baddeleyite-type HfO₂, complex formed by a C dopant on an O site and a Ba dopant on a Hf site (C_{O}–Ba_{Hf}), charge +1, spin 1/2, on the O site with 3 Hf at a mean 2.08 Å, about C1 symmetry, nucleus: Hf with 7 O at 2.03 to 2.24 Å and 1 C at 2.46 Å, 2.46 Å from the atom with the most spin by r2SCAN on HSE06 geometries (remark: this charge is never the stable one; the isotropic part lacks core polarization) → isotropic component of the ¹⁷⁷Hf hyperfine tensor -17.2 MHz, dipolar ¹⁷⁷Hf hyperfine coupling constant T (A∥ = a_iso + 2T) 2.12 MHz